Compound, Functional, Remark, Result
Ti₅Si₃(101̄0) (P6₃/mcm) on a CdP₂(100) (Pna2₁) substrate, r²SCAN+rVV10 with HSE06 band edges, this method failed a lab check: a barrier's change between two metals on one substrate, Schottky barrier to the conduction band 0.78 eV; Schottky barrier to the valence band 1.34 eV
Pd(001) on LaGaO3(120) (orthorhombic perovskite structure), r²SCAN+rVV10 with HSE06 band edges, -, Schottky barrier to the conduction band 2.98 eV
V₂GaC(0001) (P6₃/mmc) on a RbAgO(101) (I4/mmm) substrate, r²SCAN+rVV10 with HSE06 band edges, this method failed a lab check: a barrier's change between two metals on one substrate, Schottky barrier to the conduction band 0.80 eV; Schottky barrier to the valence band 2.09 eV
Hf₂Ta₂O₉/GaN heterojunction, r²SCAN with hybrid band edges, a learned potential made the glass; this method failed a lab check: barrier for electrons, ΔEc (Hf₂Ta₂O₉ relative to GaN) 1.383 eV
ScPd₃/SiGe(110), r²SCAN with HSE06 band edges, this method failed its lab check, Schottky barrier to the conduction band 0.61 eV; Schottky barrier to the valence band 0.42 eV
Yb₃Si₅/O-terminated diamond(110), r²SCAN with HSE06 band edges, this method failed its lab check, Schottky barrier to the conduction band 2.49 eV; Schottky barrier to the valence band 2.81 eV
Lu(101̄1) (P6₃/mmc) on an YNiSb(110) (F4̄3m) substrate, r²SCAN+rVV10 with HSE06 band edges, this method failed a lab check: a barrier's change between two metals on one substrate, Schottky barrier to the conduction band 0.17 eV; Schottky barrier to the valence band 0.23 eV
monolayer phosphorene on TiN(100), r²SCAN+rVV10 with HSE06 band edges, "this method failed a lab check: a barrier's change between two contacts, against spectra", Schottky barrier to the conduction band 0.18 eV; Schottky barrier to the valence band 1.337 eV
Au(111)/arsenene monolayer, r²SCAN+rVV10 with HSE06 band edges, "this method failed a lab check: a barrier's change between two contacts, against spectra", Schottky barrier to the conduction band 0.744 eV; Schottky barrier to the valence band 1.36 eV
WB₂/diamond(111), r²SCAN with HSE06 band edges, this method failed its lab check, Schottky barrier to the conduction band 4.75 eV; Schottky barrier to the valence band 0.55 eV
ErPt2 on GaAs(110), r²SCAN with HSE06 band edges, this method failed its lab check; 4f levels left out, Schottky barrier to the conduction band 0.60 eV; Schottky barrier to the valence band 0.62 eV
Nd₀.₇Hf₀.₃O₁.₆₅/GaN heterojunction, r²SCAN with hybrid band edges, a learned potential made the glass; this method failed a lab check: barrier for electrons; 4f levels left out, ΔEc (Nd₀.₇Hf₀.₃O₁.₆₅ relative to GaN) 1.806 eV
interface between NiGe(212) and Ge(001), hybrid DFT (HSE06), an idealized interface; the same calculation in r2SCAN failed its lab check, n-type Schottky barrier ΦBn 0.61 eV; p-type Schottky barrier height 0.13 eV
PtBi on β-Ga2O3(100), r²SCAN with HSE06 band edges, this method failed its lab check, Schottky barrier to the conduction band 0.63 eV; Schottky barrier to the valence band 3.56 eV
Zr₅Al₃C(101̄1) (P6₃/mcm) on a ZnTe(110) (F4̄3m) substrate, r²SCAN+rVV10 with HSE06 band edges, this method failed a lab check: a barrier's change between two metals on one substrate, Schottky barrier to the conduction band 1.01 eV; Schottky barrier to the valence band 1.03 eV
WGe₂/InP(110), r²SCAN with HSE06 band edges, this method failed a lab check: a barrier's change between two contacts on one III–V crystal; this method failed a lab check: a barrier's change between two nitrides or other such compounds on Si or Ge, Schottky barrier to the conduction band 0.22 eV; Schottky barrier to the valence band 1.12 eV